Compound	Case	Theory	Remark	Result
unsupported 8-cation-layer HfO2 (112) slab cleaved from the tetragonal P42/nmc phase	top and bottom surfaces each with 3 HCl added per 36 Å², Miller indices of the 3.6 × 3.6 × 5.2 Å cell	r2SCAN+rVV10	not checked against measurements; it may have no barrier to the lower form; sensitive to the arrangement of H; only metastable	effective coordination number in cation layer 1, counted from the surface with the higher vacuum level 7.2; effective coordination number in cation layer 2, counted from the surface with the higher vacuum level 6.2; effective coordination number in cation layer 3, counted from the surface with the higher vacuum level 7.6; effective coordination number in cation layer 4, counted from the surface with the higher vacuum level 6.3; effective coordination number in cation layer 5, counted from the surface with the higher vacuum level 6.9; effective coordination number in cation layer 6, counted from the surface with the higher vacuum level 6.2
a free-standing (-201) film of 6 cation layers cut from θ (C2/m) Al2O3	indexed on a 11.8 × 2.9 × 5.6 Å cell, 2×1 cell, with 2 HF taken up on each face per 41 Å² cell	r2SCAN+rVV10	not checked against measurements	effective coordination number (ECN) in cation layer 1 from the surface, top and bottom averaged 5.3; effective coordination number (ECN) in cation layer 2 from the surface, top and bottom averaged 4.8; effective coordination number (ECN) in cation layer 3 from the surface, top and bottom averaged 4.9